DFT results

ZrPtSi (P6₃mc)
functional: PET-OMat-S (machine-learned potential)
single-crystal elastic constant C44: 84.12 GPa
polycrystalline Poisson's ratio ν (Hill average): 0.311
polycrystalline longitudinal elastic wave velocity vl: 4.996 km/s
transverse wave speed cT in a polycrystalline solid: 2.615 km/s
elastic Debye temperature θD: 336.7 K

Sc2S3 (Fddd), at 1 GPa
functional: HSE
calculated energy gap: 1.94 eV
expt.: Sc2S3 (Fddd) at ambient pressure: band gap 2.8 eV

Pd₃Pt₃Al₈ (P2/m)
functional: PET-OMat-S (machine-learned potential)
wavenumber of the lowest-lying optical phonon at the Brillouin zone centre (negative if imaginary): -41.54 cm-1

La3In3Si (Imm2)
functional: mBEEF
remark: doubtful: the average over energy may be far from the value at the Fermi level itself, and can even change the other way
DOS near EF (about ±0.2 eV): 0.753 states/eV per atom

ScTaBi (I4/mmm)
functional: PET-OMAD-S (machine-learned potential)
wavenumber of the lowest-lying optical phonon at the Brillouin zone centre (negative if imaginary): 70.60 cm-1

C11b Cr₂Al, [001] axis strained uniaxially by +0.5%
functional: GGA-PBEsol
volume: 12.2 Å³ per atom

Cu₂CdSnS₃Se (Cm), Cm configuration, 50% heteroatomic pairs
functional: r²SCAN
volume: 22.2 Å³ per atom

YGaO₃ (Imma)
functional: rMGGAC
calculated lowest direct band-gap energy E_dir: 5.228 eV

MgZn₄Se₂Te₃ (R3m)
functional: GGA-PBEsol
hole conductivity effective mass (directional harmonic mean): 0.228 mₑ

GeF₄ (germanium tetrafluoride) (I4̄3m), external pressure of 1 GPa
functional: rev-vdW-DF2
median optical excitation energy: 12.61 eV

SrGeS₂ (P4/mmm)
functional: r²SCAN
bulk modulus B: 60 GPa

Au₃Ag₄Cu₂In₃ (P3m1)
functional: HSE
volume: 18.2 Å³ per atom

CuBeSe₂ (I4̄2d), ε = +1% along [110], all other strain components zero
functional: r²SCAN
DOS near EF (about ±0.2 eV): 0.685 states/eV per atom
elastic strain energy: 0.617 meV atom⁻¹
uniaxial stress σ (positive in tension): 1.200 GPa

DyFe₃B₂ (P6/mmm)
functional: HSE
remark: doubtful: a reported test of magnetic order or of stability may not show what is said of it
magnetic moment per atom: 1.90 μB/atom

Nb₃VS₈ (P6̄m2)
functional: rVV10
single-crystal elastic constant C13: 12.50 GPa
single-crystal elastic constant C33: 50.99 GPa
single-crystal elastic constant C44: 10.98 GPa
largest single-site spin moment (m_max): 0.853 μ_B
polycrystalline Poisson's ratio ν (Hill average): 0.269

La2Y3ScSe9 (P3m1)
functional: r²SCAN
remark: doubtful
effective mass of electrons: 2.94 mₑ